Relaxed structures from a DFT study of the etch step (*Si)GeBr3 + HBr(g) → *SiH + GeBr4(g) (HBr breaking the last Ge-Si back bond) on Si(111), with one H on each top Si atom

They can include metastable forms, forms that only their symmetry keeps from distorting, and reference structures, such as a clean host or a free molecule. Many lattices were held, and may come from another functional. Learned potentials proposed many of the starting structures, and made any amorphous part.

A slab (4 Br, 1 Ge, 18 H and 54 Si atoms), relaxed in r2SCAN+rVV10 with the first 27 atoms held:
77
Lattice="11.531 0 0 -5.7655 9.9861 0 0 0 27.5" pbc="T T F"
H 1.922 1.11 6
H 5.765 1.11 6
H 9.609 1.11 6
H 0 4.438 6
H 3.844 4.438 6
H 7.687 4.438 6
H -1.922 7.767 6
H 1.922 7.767 6
H 5.766 7.767 6
Si 1.922 1.11 7.496
Si 5.765 1.11 7.496
Si 9.609 1.11 7.496
Si 0 4.438 7.496
Si 3.844 4.438 7.496
Si 7.687 4.438 7.496
Si -1.922 7.767 7.496
Si 1.922 7.767 7.496
Si 5.766 7.767 7.496
Si 0 0 8.28
Si 3.844 0 8.28
Si 7.687 0 8.28
Si -1.922 3.329 8.28
Si 1.922 3.329 8.28
Si 5.766 3.329 8.28
Si -3.844 6.657 8.28
Si 0 6.657 8.28
Si 3.844 6.657 8.28
Si 3.845 0.005 10.628
Si 7.687 0.001 10.622
Si -1.923 3.329 10.623
Si 1.926 3.331 10.633
Si 5.766 3.329 10.636
Si 0.005 6.653 10.627
Si 3.844 6.653 10.634
Si 7.683 6.656 10.628
Si -5.764 9.985 10.62
Si 0.001 2.218 11.395
Si 3.845 2.223 11.436
Si 7.691 2.217 11.413
Si -1.921 5.549 11.4
Si 1.927 5.545 11.44
Si 5.763 5.546 11.438
Si -3.841 8.876 11.401
Si 0 8.873 11.397
Si 3.845 8.877 11.396
Si -0.002 2.215 13.734
Si -1.923 5.551 13.741
Si -3.836 8.875 13.744
Si -0.002 8.872 13.738
Si 3.845 8.881 13.735
Si 3.847 2.196 13.806
Si 7.697 2.214 13.761
Si 1.901 5.559 13.811
Si 5.789 5.559 13.808
Si 1.899 1.098 14.523
Si 5.79 1.089 14.526
Si 9.621 1.103 14.514
Si -0.026 4.42 14.523
Si 3.846 4.439 14.52
Si 7.714 4.425 14.534
Si -1.918 7.765 14.517
Si 1.925 7.797 14.525
Si 5.767 7.797 14.522
H 5.825 1.036 16.013
H 1.843 1.07 16.012
H 9.65 1.088 16.005
H -0.088 4.382 16.011
H 7.771 4.414 16.022
H -1.916 7.767 16.011
H 1.926 7.867 16.014
H 5.765 7.868 16.01
Ge 3.844 4.462 16.965
Br 3.882 2.336 17.941
Br 1.993 5.465 17.924
Br 5.658 5.529 17.929
Br 7.825 2.06 18.338
H 6.417 2.319 18.386

A slab (4 Br, 1 Ge, 18 H and 54 Si atoms), relaxed in r2SCAN+rVV10 with the first 27 atoms held:
77
Lattice="11.531 0 0 -5.7655 9.9861 0 0 0 27.5" pbc="T T F"
H 1.922 1.11 6
H 5.765 1.11 6
H 9.609 1.11 6
H 0 4.438 6
H 3.844 4.438 6
H 7.687 4.438 6
H -1.922 7.767 6
H 1.922 7.767 6
H 5.766 7.767 6
Si 1.922 1.11 7.496
Si 5.765 1.11 7.496
Si 9.609 1.11 7.496
Si 0 4.438 7.496
Si 3.844 4.438 7.496
Si 7.687 4.438 7.496
Si -1.922 7.767 7.496
Si 1.922 7.767 7.496
Si 5.766 7.767 7.496
Si 0 0 8.28
Si 3.844 0 8.28
Si 7.687 0 8.28
Si -1.922 3.329 8.28
Si 1.922 3.329 8.28
Si 5.766 3.329 8.28
Si -3.844 6.657 8.28
Si 0 6.657 8.28
Si 3.844 6.657 8.28
Si 11.529 0.001 10.615
Si -1.921 3.331 10.624
Si 5.772 3.33 10.625
Si 1.912 3.354 10.636
Si 0.03 6.641 10.647
Si 3.822 6.648 10.64
Si -3.837 6.663 10.62
Si -1.921 9.972 10.618
Si 1.921 9.983 10.628
Si 0.001 2.216 11.401
Si 3.835 2.217 11.359
Si 7.691 2.217 11.41
Si -1.916 5.553 11.396
Si 5.765 5.555 11.393
Si -3.851 8.881 11.401
Si 0 8.868 11.41
Si 3.848 8.874 11.399
Si 1.939 5.537 11.551
Si -0.016 2.214 13.743
Si 3.822 2.171 13.698
Si -1.931 5.561 13.734
Si 5.806 5.579 13.746
Si -3.853 8.881 13.742
Si 3.843 8.877 13.738
Si 7.699 2.221 13.761
Si -0.018 8.844 13.758
Si 1.877 5.557 14.045
Si 3.895 4.402 14.399
Si 1.899 1.108 14.524
Si 5.764 1.093 14.455
Si 9.612 1.095 14.527
Si 7.704 4.44 14.519
Si -1.953 7.767 14.531
Si 5.76 7.789 14.535
Si -0.087 4.394 14.58
Si 1.931 7.84 14.588
H 1.944 1.129 16.016
H 5.699 1.138 15.969
H 9.618 1.093 16.019
H -0.313 4.264 16.047
H 7.721 4.465 16.011
H -1.991 7.772 16.017
H 5.781 7.78 16.025
H 1.95 8.092 16.052
H 5.036 2.564 16.37
Br 4.553 3.899 16.793
Ge 1.659 5.651 17.249
Br -0.067 7.09 18.095
Br 3.668 6.71 18.2
Br 1.344 3.719 18.647

A slab (4 Br, 1 Ge, 18 H and 54 Si atoms), relaxed in r2SCAN+rVV10 with the first 27 atoms held:
77
Lattice="11.531 0 0 -5.7655 9.9861 0 0 0 27.5" pbc="T T F"
H 1.922 1.11 6
H 5.765 1.11 6
H 9.609 1.11 6
H 0 4.438 6
H 3.844 4.438 6
H 7.687 4.438 6
H -1.922 7.767 6
H 1.922 7.767 6
H 5.766 7.767 6
Si 1.922 1.11 7.496
Si 5.765 1.11 7.496
Si 9.609 1.11 7.496
Si 0 4.438 7.496
Si 3.844 4.438 7.496
Si 7.687 4.438 7.496
Si -1.922 7.767 7.496
Si 1.922 7.767 7.496
Si 5.766 7.767 7.496
Si 0 0 8.28
Si 3.844 0 8.28
Si 7.687 0 8.28
Si -1.922 3.329 8.28
Si 1.922 3.329 8.28
Si 5.766 3.329 8.28
Si -3.844 6.657 8.28
Si 0 6.657 8.28
Si 3.844 6.657 8.28
Si -0.002 0.005 10.618
Si -1.921 3.333 10.63
Si 1.916 3.336 10.632
Si 5.773 3.327 10.626
Si -3.834 6.658 10.629
Si 0.003 6.652 10.639
Si 3.838 6.66 10.634
Si -1.928 9.973 10.616
Si 1.92 9.985 10.627
Si -0.001 2.22 11.413
Si 3.843 2.211 11.374
Si 7.693 2.217 11.416
Si -1.918 5.547 11.437
Si 5.767 5.549 11.4
Si -3.854 8.878 11.405
Si -0.007 8.877 11.405
Si 3.85 8.883 11.405
Si 1.93 5.545 11.462
Si 3.838 2.167 13.717
Si -3.856 8.874 13.747
Si -0.023 8.867 13.748
Si 3.846 8.888 13.745
Si -0.007 2.228 13.761
Si 7.699 2.217 13.767
Si -1.915 5.559 13.795
Si 5.808 5.574 13.757
Si 1.887 5.58 13.854
Si 3.864 4.418 14.347
Si 1.905 1.104 14.521
Si 5.776 1.098 14.504
Si 9.617 1.106 14.54
Si 7.7 4.43 14.541
Si -1.946 7.783 14.544
Si 1.92 7.827 14.526
Si 5.754 7.785 14.543
Si -0.017 4.421 14.587
H 1.943 1.117 16.014
H 5.743 1.106 16.003
H 9.617 1.099 16.032
H 7.672 4.435 16.035
H -1.997 7.831 16.029
H 5.767 7.769 16.033
H 1.922 7.988 15.997
H -0.038 4.367 16.075
H 5.032 2.973 16.494
Br 4.068 4.092 16.774
Ge 2.28 6.221 17.862
Br -0.02 6.953 17.929
Br 3.47 8.272 18.314
Br 2.487 5.066 19.93

A slab (4 Br, 1 Ge, 18 H and 54 Si atoms), relaxed in r2SCAN+rVV10 with the first 27 atoms held:
77
Lattice="11.531 0 0 -5.7655 9.9861 0 0 0 27.5" pbc="T T F"
H 1.922 1.11 6
H 5.765 1.11 6
H 9.609 1.11 6
H 0 4.438 6
H 3.844 4.438 6
H 7.687 4.438 6
H -1.922 7.767 6
H 1.922 7.767 6
H 5.766 7.767 6
Si 1.922 1.11 7.496
Si 5.765 1.11 7.496
Si 9.609 1.11 7.496
Si 0 4.438 7.496
Si 3.844 4.438 7.496
Si 7.687 4.438 7.496
Si -1.922 7.767 7.496
Si 1.922 7.767 7.496
Si 5.766 7.767 7.496
Si 0 0 8.28
Si 3.844 0 8.28
Si 7.687 0 8.28
Si -1.922 3.329 8.28
Si 1.922 3.329 8.28
Si 5.766 3.329 8.28
Si -3.844 6.657 8.28
Si 0 6.657 8.28
Si 3.844 6.657 8.28
Si 7.685 0 10.629
Si 11.528 0.002 10.625
Si -1.923 3.329 10.628
Si 1.924 3.329 10.627
Si 5.766 3.329 10.628
Si -3.844 6.657 10.627
Si 0.001 6.657 10.629
Si 3.843 6.658 10.629
Si -1.923 9.985 10.626
Si 0.002 2.221 11.41
Si 3.845 2.216 11.41
Si 7.687 2.219 11.415
Si -1.922 5.547 11.413
Si 1.924 5.547 11.417
Si 5.766 5.548 11.412
Si -3.847 8.878 11.408
Si -0.002 8.877 11.415
Si 3.843 8.878 11.415
Si 0.003 2.224 13.759
Si 3.846 2.212 13.757
Si 7.686 2.219 13.766
Si -1.922 5.546 13.762
Si 1.925 5.545 13.769
Si 5.767 5.548 13.763
Si -3.852 8.878 13.756
Si -0.005 8.875 13.767
Si 3.842 8.879 13.767
Si 1.922 1.109 14.52
Si 5.767 1.106 14.53
Si 9.614 1.115 14.519
Si 0.001 4.44 14.528
Si 3.85 4.429 14.517
Si 7.689 4.438 14.525
Si -1.933 7.767 14.514
Si 1.919 7.767 14.519
Si 5.762 7.766 14.526
H 1.925 1.108 16.016
H 5.763 1.108 16.025
H 9.626 1.134 16.014
H -0.002 4.438 16.024
H 3.867 4.404 16.012
H 7.689 4.44 16.021
H -1.962 7.766 16.008
H 1.917 7.771 16.01
H 5.766 7.767 16.022
Br 2.874 5.853 18.424
Br -0.285 7.816 18.477
Br 2.987 9.57 18.492
Ge 1.863 7.73 19.236
Br 1.873 7.687 21.514

A slab (4 Br, 1 Ge, 18 H and 54 Si atoms), relaxed in r2SCAN+rVV10 with the first 27 atoms held:
77
Lattice="11.531 0 0 -5.7655 9.9861 0 0 0 27.5" pbc="T T F"
H 1.922 1.11 6
H 5.765 1.11 6
H 9.609 1.11 6
H 0 4.438 6
H 3.844 4.438 6
H 7.687 4.438 6
H -1.922 7.767 6
H 1.922 7.767 6
H 5.766 7.767 6
Si 1.922 1.11 7.496
Si 5.765 1.11 7.496
Si 9.609 1.11 7.496
Si 0 4.438 7.496
Si 3.844 4.438 7.496
Si 7.687 4.438 7.496
Si -1.922 7.767 7.496
Si 1.922 7.767 7.496
Si 5.766 7.767 7.496
Si 0 0 8.28
Si 3.844 0 8.28
Si 7.687 0 8.28
Si -1.922 3.329 8.28
Si 1.922 3.329 8.28
Si 5.766 3.329 8.28
Si -3.844 6.657 8.28
Si 0 6.657 8.28
Si 3.844 6.657 8.28
Si 3.844 -0.001 10.624
Si 11.53 -0.001 10.627
Si -1.922 3.328 10.628
Si 1.923 3.328 10.628
Si 5.766 3.329 10.628
Si 0.001 6.656 10.628
Si 3.844 6.656 10.63
Si 7.687 6.656 10.628
Si 1.922 9.985 10.628
Si 0.001 2.218 11.411
Si 3.845 2.217 11.409
Si 7.688 2.218 11.413
Si -1.922 5.547 11.413
Si 1.923 5.546 11.417
Si 5.766 5.546 11.418
Si -3.842 8.876 11.408
Si -0.001 8.876 11.409
Si 3.844 8.875 11.415
Si 0.002 2.217 13.762
Si 3.845 2.216 13.758
Si 7.687 2.217 13.764
Si -1.921 5.546 13.764
Si 1.924 5.545 13.769
Si 5.766 5.546 13.77
Si -3.841 8.876 13.757
Si -0.001 8.876 13.758
Si 3.844 8.874 13.766
Si 1.924 1.107 14.52
Si 5.766 1.107 14.523
Si 9.61 1.108 14.521
Si 0.001 4.435 14.523
Si 3.845 4.431 14.523
Si 7.69 4.436 14.525
Si -1.921 7.766 14.522
Si 1.918 7.767 14.52
Si 5.771 7.768 14.52
H 1.925 1.107 16.016
H 5.765 1.106 16.019
H 9.611 1.118 16.018
H -0.008 4.43 16.02
H 3.844 4.411 16.016
H 7.699 4.431 16.022
H -1.921 7.767 16.018
H 1.903 7.778 16.012
H 5.788 7.78 16.012
Br 1.975 5.614 18.37
Br 5.7 5.599 18.394
Br 3.853 8.834 18.394
Ge 3.837 6.68 19.146
Br 3.821 6.666 21.424

A slab (4 Br, 1 Ge, 18 H and 54 Si atoms), relaxed in r2SCAN+rVV10 with the first 27 atoms held:
77
Lattice="11.531 0 0 -5.7655 9.9861 0 0 0 27.5" pbc="T T F"
H 1.922 1.11 6
H 5.765 1.11 6
H 9.609 1.11 6
H 0 4.438 6
H 3.844 4.438 6
H 7.687 4.438 6
H -1.922 7.767 6
H 1.922 7.767 6
H 5.766 7.767 6
Si 1.922 1.11 7.496
Si 5.765 1.11 7.496
Si 9.609 1.11 7.496
Si 0 4.438 7.496
Si 3.844 4.438 7.496
Si 7.687 4.438 7.496
Si -1.922 7.767 7.496
Si 1.922 7.767 7.496
Si 5.766 7.767 7.496
Si 0 0 8.28
Si 3.844 0 8.28
Si 7.687 0 8.28
Si -1.922 3.329 8.28
Si 1.922 3.329 8.28
Si 5.766 3.329 8.28
Si -3.844 6.657 8.28
Si 0 6.657 8.28
Si 3.844 6.657 8.28
Si 3.844 0.005 10.623
Si 7.69 0.001 10.627
Si 11.528 0.001 10.627
Si 1.922 3.328 10.636
Si 5.766 3.327 10.636
Si 9.61 3.323 10.625
Si 0.005 6.656 10.621
Si 3.844 6.659 10.635
Si 7.682 6.656 10.621
Si 0.001 2.218 11.422
Si 3.845 2.222 11.432
Si 7.69 2.218 11.42
Si -1.922 5.548 11.379
Si 1.925 5.546 11.427
Si 5.763 5.546 11.427
Si -3.841 8.876 11.388
Si -0.002 8.876 11.39
Si 3.844 8.877 11.425
Si -1.924 5.556 13.709
Si -3.833 8.872 13.723
Si -0.011 8.873 13.725
Si 0.001 2.218 13.776
Si 3.844 2.192 13.8
Si 7.691 2.217 13.773
Si 1.896 5.565 13.792
Si 5.789 5.561 13.793
Si 3.845 8.877 13.78
Si 1.91 1.081 14.531
Si 5.783 1.084 14.527
Si 9.612 1.109 14.538
Si -0.032 4.443 14.52
Si 3.841 4.442 14.491
Si 7.718 4.44 14.521
Si -1.923 7.759 14.499
Si 1.902 7.793 14.527
Si 5.786 7.79 14.526
H 1.901 1.001 16.017
H 5.804 1.008 16.012
H 9.61 1.112 16.033
H -0.11 4.489 16.006
H 7.793 4.481 16.008
H -1.924 7.732 15.99
H 1.828 7.832 16.014
H 5.861 7.828 16.013
Ge 3.813 4.465 16.909
Br 1.984 3.402 17.849
Br 5.65 3.39 17.873
Br 3.837 6.574 17.857
H 4.4 1.187 18.315
Br -1.775 9.804 18.405

A slab (4 Br, 1 Ge, 18 H and 54 Si atoms), relaxed in r2SCAN+rVV10 with the first 27 atoms held:
77
Lattice="11.531 0 0 -5.7655 9.9861 0 0 0 27.5" pbc="T T F"
H 1.922 1.11 6
H 5.765 1.11 6
H 9.609 1.11 6
H 0 4.438 6
H 3.844 4.438 6
H 7.687 4.438 6
H -1.922 7.767 6
H 1.922 7.767 6
H 5.766 7.767 6
Si 1.922 1.11 7.496
Si 5.765 1.11 7.496
Si 9.609 1.11 7.496
Si 0 4.438 7.496
Si 3.844 4.438 7.496
Si 7.687 4.438 7.496
Si -1.922 7.767 7.496
Si 1.922 7.767 7.496
Si 5.766 7.767 7.496
Si 0 0 8.28
Si 3.844 0 8.28
Si 7.687 0 8.28
Si -1.922 3.329 8.28
Si 1.922 3.329 8.28
Si 5.766 3.329 8.28
Si -3.844 6.657 8.28
Si 0 6.657 8.28
Si 3.844 6.657 8.28
Si 3.843 0.003 10.629
Si 7.686 -0.001 10.62
Si -1.921 3.332 10.62
Si 1.926 3.33 10.634
Si 5.765 3.33 10.633
Si 0.005 6.653 10.628
Si 3.843 6.654 10.635
Si 7.682 6.658 10.63
Si -5.763 9.984 10.621
Si -0.001 2.218 11.396
Si 3.847 2.222 11.434
Si 7.691 2.218 11.399
Si 1.927 5.544 11.441
Si 5.763 5.545 11.437
Si -1.923 5.551 11.4
Si -3.841 8.877 11.412
Si 0 8.873 11.4
Si 3.843 8.878 11.398
Si -0.006 2.219 13.735
Si 7.698 2.216 13.74
Si -1.925 5.557 13.742
Si -0.003 8.87 13.741
Si 3.842 8.882 13.738
Si 3.851 2.197 13.803
Si 1.902 5.556 13.813
Si 5.785 5.56 13.807
Si -3.839 8.878 13.76
Si 1.9 1.109 14.52
Si 5.798 1.091 14.518
Si 9.613 1.108 14.512
Si -0.03 4.423 14.521
Si 3.847 4.435 14.526
Si 7.712 4.423 14.525
Si -1.92 7.768 14.528
Si 1.925 7.793 14.527
Si 5.76 7.796 14.525
H 1.851 1.113 16.008
H 5.86 1.054 16.006
H 9.616 1.11 16.006
H -0.094 4.382 16.009
H 7.767 4.391 16.014
H -1.909 7.763 16.021
H 1.927 7.854 16.017
H 5.741 7.85 16.011
Ge 3.847 4.44 16.973
Br 3.967 2.319 17.947
Br 1.979 5.403 17.939
Br 5.643 5.55 17.929
H 2.242 0.348 18.289
Br -4.102 9.033 18.395

A slab (4 Br, 1 Ge, 18 H and 54 Si atoms), relaxed in r2SCAN+rVV10 with the first 27 atoms held:
77
Lattice="11.531 0 0 -5.7655 9.9861 0 0 0 27.5" pbc="T T F"
H 1.922 1.11 6
H 5.765 1.11 6
H 9.609 1.11 6
H 0 4.438 6
H 3.844 4.438 6
H 7.687 4.438 6
H -1.922 7.767 6
H 1.922 7.767 6
H 5.766 7.767 6
Si 1.922 1.11 7.496
Si 5.765 1.11 7.496
Si 9.609 1.11 7.496
Si 0 4.438 7.496
Si 3.844 4.438 7.496
Si 7.687 4.438 7.496
Si -1.922 7.767 7.496
Si 1.922 7.767 7.496
Si 5.766 7.767 7.496
Si 0 0 8.28
Si 3.844 0 8.28
Si 7.687 0 8.28
Si -1.922 3.329 8.28
Si 1.922 3.329 8.28
Si 5.766 3.329 8.28
Si -3.844 6.657 8.28
Si 0 6.657 8.28
Si 3.844 6.657 8.28
Si 3.844 0.005 10.623
Si 7.69 0 10.628
Si 11.528 0.001 10.626
Si 1.922 3.327 10.635
Si 5.766 3.328 10.635
Si 9.611 3.323 10.624
Si 0.005 6.654 10.622
Si 3.844 6.659 10.635
Si 7.683 6.655 10.621
Si 0.001 2.218 11.423
Si 3.845 2.221 11.432
Si 7.69 2.218 11.419
Si -1.921 5.547 11.38
Si 1.926 5.545 11.429
Si 5.763 5.546 11.428
Si -3.841 8.876 11.388
Si -0.002 8.874 11.39
Si 3.845 8.877 11.425
Si -1.922 5.555 13.71
Si -3.833 8.872 13.722
Si -0.01 8.872 13.725
Si 0.002 2.217 13.776
Si 3.845 2.191 13.8
Si 7.692 2.217 13.77
Si 1.898 5.562 13.794
Si 5.79 5.561 13.794
Si 3.845 8.877 13.78
Si 1.912 1.081 14.532
Si 5.785 1.084 14.526
Si 9.612 1.11 14.537
Si -0.031 4.441 14.521
Si 3.844 4.439 14.493
Si 7.719 4.439 14.521
Si -1.922 7.759 14.499
Si 1.903 7.791 14.528
Si 5.787 7.791 14.527
H 1.904 1 16.018
H 5.808 1.01 16.011
H 9.61 1.113 16.032
H -0.107 4.486 16.008
H 7.793 4.478 16.009
H -1.925 7.733 15.99
H 1.83 7.83 16.015
H 5.862 7.832 16.014
Ge 3.822 4.461 16.912
Br 2.004 3.389 17.861
Br 5.666 3.389 17.871
Br 3.843 6.571 17.857
H 4.446 1.186 18.308
Br -1.713 9.795 18.352
